formula  case  functional  remark  result
bare Ru(0001)  Ru atom (bonded to 10 C) of intact adsorbed Ru(EtCp)2, coverage 0.99 per nm²  r2SCAN ΔSCF on r2SCAN+rVV10 geometries  not checked against measurements; at best metastable, as a reacted form is lower; less sure for a transition metal in a compound  initial-state part of the Ru 3d5/2 shift (relative to Ru bonded to 10 C in gaseous Ru(EtCp)2, after adding the adsorbate-free surface's work function) 2.16 eV
OH/H-terminated Si(100)-(2×1) (one of each per dimer, all OH on the same side of the dimer row)  Ru atom (in O3Ru; bonded to 3 O, and to Si of the surface) of reacted RuO4 (split into O2Ru (on Si) and 2 × O (on Si)), adsorbate coverage of 0.85 per nm²  r2SCAN ΔSCF on r2SCAN+rVV10 geometries  not checked against measurements; other products may be lower; less sure for a transition metal in a compound  initial-state part of the Ru 3d5/2 shift (relative to Ru bonded to 4 O in gaseous RuO4) -8.61 eV